Task: estimate the PBEsol result for a single Co adatom on Cu(100) with Ni in a quarter of its top layer (remark: the same calculation in r2SCAN+rVV10 missed its lab check on metal adatoms; the added element's arrangement is assumed).
Answer: ΔE_ads from the free atom (negative = exothermic) -3.998 eV